Computed values

Crystal, Symmetry, Case, Functional, Result
Rb2MgFeH6, P-3m1, "(11-20) surface, 11.9 Å film", PBEsol, electron affinity χ 1.72 eV
YIrZn, "Cmcm, orthorhombic", "(100)-oriented surface, 8.3 Å film", HSE06, electron work function 3.30 eV